Calculated properties

## RhMgBa2O6 (space group No. 225)
DFT (r2SCAN) results
remark: not the ground state
enthalpy of formation: -2.2 eV atom⁻¹

## In2BSbAs2 (space group No. 44), ε_[100] = -1%, uniaxial
mBEEF results
DOS near EF (about ±0.2 eV): 0.105 states/eV per atom

## Ni3PtLa2 (space group No. 166)
HISS results
stiffness matrix element C33: 162.8 GPa
stiffness matrix element C44: 31.11 GPa
isotropic Poisson ratio (VRH): 0.372
polycrystalline P-wave velocity: 3.971 km s⁻¹
S-wave velocity of the polycrystalline material: 1.792 km s⁻¹
θD^el: 232.7 K

## CuAu-ordered InCuS2, (001) plane strained biaxially by +1.6%, remaining dimensions unchanged
hybrid DFT (HSE06) results
onset of the high-absorption region (α ≥ 10/μm): 2.791 eV
power reflection coefficient at 589 nm: 20.17 %
index of refraction at 589 nm: 2.612
extinction coefficient κ (λ = 589 nm): 0.203
index of refraction at 193 nm: 2.389
extinction coefficient κ (λ = 193 nm): 1.411
expt.: unstrained InCuS2 (chalcopyrite, I-42d): refractive index 2.6

## MnTiO3-II, under an applied pressure of 5 GPa
hybrid DFT (HSE06) results
total magnetic moment per atom: 0.0 μB per atom

## Cs3TeO4F (space group No. 140)
DFT (r2SCAN) results
calculated density: 4.722 g/cm³
mean nearest-neighbor separation: 2.360 Å
cell parameter a: 8.162 Å
c lattice constant: 12.86 Å

## TiSe (space group No. 62)
vdW-DF3-opt2 results
DOS near EF (about ±0.4 eV): 0.647 states/eV per atom

## rhombohedral double perovskite TaBiBa2O6, under an applied pressure of 4 GPa
DFT (PBEsol) results
onset of the high-absorption region (α ≥ 10/μm): 3.076 eV
power reflection coefficient at 589 nm: 19.57 %
index of refraction at 589 nm: 2.587
extinction coefficient κ (λ = 589 nm): 0.000
index of refraction at 193 nm: 1.954
extinction coefficient κ (λ = 193 nm): 1.322